Q: What does rev-vdW-DF2 give for the band of the antisymmetric Si-O stretch of O bonded to two Si (one mode per cell) at the reacting site after the step O-H* + SiMe3Cl → O-SiMe3* + HCl on amorphous SiO2 with a surface OH density of 4.1 nm⁻² (cell area 1.5 nm²) (remark: one small patch, and a learned potential made the glass; the product may have lower forms)?
A: The mean length of the stretching bonds is 1.627 Å.